{"compound": "calcium platinum silicide (CaPtSi)", "space_group": "#198", "system": "(502) surface", "method": "DFT-r2SCAN", "surface energy [J/m²]": 1.29}
{"compound": "orthorhombic platinum silicide", "space_group": "#62", "system": "(210) surface", "method": "DFT-r2SCAN", "surface energy [J/m²]": 1.32}
{"compound": "Pt5InSi", "space_group": "P4/mmm", "system": "(001) surface", "method": "DFT-r2SCAN", "surface energy [J/m²]": 1.69}